DFT results

Task: estimate the r2SCAN+rVV10 result for tricarbonyl(2,3-dimethylbutadiene)ruthenium adsorbed on clean (100) surface of TiN (slab cell with a surface area of 1.16 nm²).
Answer: adsorption-induced change in cell dipole moment, positive with the positive end outward -0.33 e Å, ΔΦ 0.48 eV, adsorption-energy ZPE correction -0.01 eV and harmonic adsorption entropy at 250 °C and 1 bar -240 J/(mol K)